First-principles data

| Crystal | Space group | Case | Functional | d(Ru–Ru) (most elongated Ru–Ru bond, shear strain γ = 0%) [Å] | d(Ru–Ru) (most elongated Ru–Ru bond, shear strain γ = 1.4%) [Å] | d(Ru–Ru) (most elongated Ru–Ru bond, shear strain γ = 3.5%) [Å] | d(Ru–Ru) (most elongated Ru–Ru bond, shear strain γ = 7%) [Å] | d(Ru–Ru) (most elongated Ru–Ru bond, shear strain γ = 10.5%) [Å] |
|---|---|---|---|---|---|---|---|---|
| Ru | Fm-3m | in shear on (110) along [1-10], other stresses relaxed | DFT (r2SCAN) | 2.676 | 2.686 | 2.700 | 2.726 | 2.753 |